SevenNet-l3i5 (machine-learned potential) predicts that Cr₂WNbN₂ (100) (P4/nmm) (4.5-Å-thick slab) has a surface energy per unit area of 2.54 J m-2. DFT (r2SCAN) predicts that the (101̄0) face of low quartz (silica) (11.6-Å-thick slab) has a surface energy per unit area of 2.72 J m-2. When it is measured, the surface energy is 1.03 J/m² (quartz, (10-10) face). PET-OMAD-S (machine-learned potential) gives ZnMgSe₂ (112̄0) (P3m1) (8.3-Å-thick slab) a surface energy per unit area of 0.37 J m-2. DFT (PBE) predicts that 2H-aluminum nitride (101̄0) (10.8-Å-thick slab) has a surface energy per unit area of 2.14 J m-2. DFT (PBE) gives the (100) surface of PtCuAl4 (I422) (12.3 Å film) a surface energy per unit area of 1.34 J m-2. DFT (r2SCAN) gives Ga₂InAu₂ (0001) (P6₃/mmc) (13.2-Å-thick slab) (remark: doubtful: it includes the strain energy of another functional's geometry) a surface energy per unit area of 0.75 J m-2. DFT (PBEsol) predicts that rock-salt niobium carbide (001) (13.3-Å-thick slab) has a surface energy per unit area of 1.62 J m-2. Experimentally, NbC (Fm-3m) has a mean surface energy of 2.35 J/m². DFT (PBEsol) gives Ta₃CN₂ (010) (Ama2) (4.5-Å-thick slab) a surface energy per unit area of 3.83 J m-2. SevenNet-0 (machine-learned potential) gives orthorhombic nickel germanide (100) (13.5-Å-thick slab) a surface energy per unit area of 1.36 J m-2. SevenNet-0 (machine-learned potential) predicts that the (11-20) surface of TiCoNi2Al2 (P3m1) (6.2 Å film) has a surface energy per unit area of 1.54 J m-2. PET-OMat-S+D3(BJ) (machine-learned potential) gives the (11-20) surface of Zr2Pt2GeSi (R3m) (8.7 Å film) a surface energy per unit area of 2.32 J m-2. AM05 gives Ti₂CN (101̄0) (P3̄m1) (10.4-Å-thick slab) (remark: doubtful: it includes the strain energy of another functional's geometry) a surface energy per unit area of 2.71 J m-2.